With rigid-ion Morse (force field), we obtain for CaZn<sub>3</sub>O<sub>4</sub> [Amm2, #38] (remark: without LO-TO splitting) an ω<sub>max</sub>(Γ) of 714 cm-1.
With DFT-PBE, we obtain for Mg2ZnO3 [Immm] (+2% biaxial strain in the (010) plane) (remark: without LO-TO splitting) an ω<sub>max</sub>(Γ) of 489 cm-1.